Simulation summary

ZrTa$_2$Si$_2$ (space group No. 127) | PBEsol | lowest optical phonon at the zone centre (negative if imaginary) 101.7 cm⁻¹ | resistivity from phonons at 300 K (in the basal plane) 27.30 μΩ cm | resistivity from phonons at 300 K (along c) 19.94 μΩ cm | electron-phonon coupling constant λ 0.198 | electrons' mean free path at 300 K 12.26 nm
TiAuZnSi (space group Pmmm) | PBEsol | lowest optical phonon at the zone centre (negative if imaginary) 85.27 cm⁻¹